Computed values

r2SCAN predicts that TaMn (Pm-3m) has a shear elastic modulus of 129 GPa and a Young's modulus (Y) of 332 GPa.

r²SCAN+U predicts that FeCrMoO6 (P2_1/c, no. 14) has a shear elastic modulus of 64 GPa and a Young's modulus (Y) of 170 GPa.

PBEsol gives antiperovskite Co3ZnC a shear elastic modulus of 127 GPa and a Young's modulus (Y) of 325 GPa.

r²SCAN+U+rVV10 gives LiV2OF7 (C2/m, no. 12) a shear elastic modulus of 59 GPa and a Young's modulus (Y) of 141 GPa.

r2SCAN predicts that CsCl-type strontium oxide has a shear elastic modulus of 34 GPa and a Young's modulus (Y) of 92 GPa. In experiments on SrO (Fm-3m), the Young's modulus is 142.3 GPa (300 K, Hill average of single-crystal elastic constants). In experiments on SrO (cubic, Fm-3m), the shear modulus is 59 GPa (293 K, polycrystal average from single-crystal data).

r²SCAN+rVV10 gives Zn9Be2Mn2As2Te10 (P4_2/nmc, no. 137) a shear elastic modulus of 29 GPa and a Young's modulus (Y) of 73 GPa.

r²SCAN+rVV10 predicts that PbTiSe3 (Pnma) has a shear elastic modulus of 19 GPa and a Young's modulus (Y) of 48 GPa.

r²SCAN+U+rVV10 gives Fe4SI6 (C2) a shear elastic modulus of 9 GPa and a Young's modulus (Y) of 22 GPa.

r2SCAN predicts that LiMn2RhPt2 (P4/mmm, no. 123) has a shear elastic modulus of 68 GPa and a Young's modulus (Y) of 173 GPa.

r2SCAN predicts that LiMg2V3Fe2Ir4 (P-3m1, no. 164) has a shear elastic modulus of 74 GPa and a Young's modulus (Y) of 195 GPa.

r2SCAN predicts that LaFe4Al8 (P1, no. 1) has a shear elastic modulus of 70 GPa and a Young's modulus (Y) of 172 GPa.

r2SCAN predicts that BeMoN2 (P63mc) has a shear elastic modulus of 186 GPa and a Young's modulus (Y) of 460 GPa.

PBEsol gives ZrTa3Fe7Co (P3m1, no. 156) a shear elastic modulus of 105 GPa and a Young's modulus (Y) of 272 GPa.

r2SCAN gives BaV4Sb12 (Im-3, no. 204) a shear elastic modulus of 32 GPa and a Young's modulus (Y) of 81 GPa.

r2SCAN gives Fe3Co3Si2 (R3m) a shear elastic modulus of 126 GPa and a Young's modulus (Y) of 321 GPa.

r2SCAN predicts that Gd2S3-type yttrium oxide has a shear elastic modulus of 74 GPa and a Young's modulus (Y) of 193 GPa. When Y2O3 (Ia-3) is measured, the Young's modulus is 180 GPa (ceramic, 298 K, extrapolated to zero porosity). When Y2O3 (cubic, Ia-3) is measured, the shear modulus is 66.3 GPa.

r2SCAN gives ZnBe2Si3N6 (C2) a shear elastic modulus of 161 GPa and a Young's modulus (Y) of 392 GPa.

r2SCAN gives Ti4Mn5NiGe2 (Amm2, no. 38) a shear elastic modulus of 96 GPa and a Young's modulus (Y) of 221 GPa.

r²SCAN+U predicts that FeV(BO3)2 (P312, no. 149) has a shear elastic modulus of 95 GPa and a Young's modulus (Y) of 246 GPa.

r2SCAN gives MnCo2B4 (Immm, no. 71) a shear elastic modulus of 161 GPa and a Young's modulus (Y) of 403 GPa.

r2SCAN gives gadolinium gallium garnet (Gd3Ga5O12) (Ia-3d, no. 230) a shear elastic modulus of 87 GPa and a Young's modulus (Y) of 223 GPa. Experiment gives it a shear modulus of 88 GPa (garnet, single crystal, average from measured elastic constants, Brillouin scattering) and a Young's modulus of 225 GPa (garnet, single crystal).

r²SCAN+U predicts that Mg2Cd5FeSn4O16 (C2, no. 5) has a shear elastic modulus of 48 GPa and a Young's modulus (Y) of 128 GPa.

r²SCAN+rVV10 gives CaBi2O4 (C2/m, no. 12) a shear elastic modulus of 32 GPa and a Young's modulus (Y) of 81 GPa.

r2SCAN gives calcium fluoride (CaF2) (P6/mmm, no. 191) a shear elastic modulus of 37 GPa and a Young's modulus (Y) of 94 GPa. In experiments on CaF2 (Fm-3m), the shear modulus is 42.7 GPa (polycrystal, 298 K, Hill average computed from single-crystal elastic constants) and the Young's modulus is 111 GPa (polycrystal).